Q: What does DFT (PBEsol) give for cubic CuNi [No. 221]?
A: The V/N is 10.8 Å³/atom.

Task: estimate the AM05 result for orthorhombic ScTiBi2O6 [No. 38].
Answer: electronic density of states near the Fermi level (within about 0.2 eV) 0.296 states/eV per atom